HSE06 gives Bi(Ga) in zinc-blende gallium arsenide (space group F-43m, No. 216) (remark: further charges may be stable) a zero-phonon transition energy for hole capture by the q = 0 defect of 0.80 eV, a Franck-Condon shift d_FC for capture of a hole by a center of charge 0 of 0.17 eV, an average phonon energy for hole capture in charge state 0 of 24 meV, an emission peak energy for radiative hole capture in charge state 0 of 0.63 eV and an emission linewidth at room temperature for hole capture by the 0 charge state of 0.23 eV.